DFT results

- interstitial H in amorphous In-Ta oxide (In:Ta = 5:1): HISS (remark: a learned potential made the glass; not checked against measurements; single trapped electrons weren't searched, and may be lower in hybrids) site-to-site standard deviation of the charge transition level ε(+1/-1) with the -1 state restricted to the hydride 0.24 eV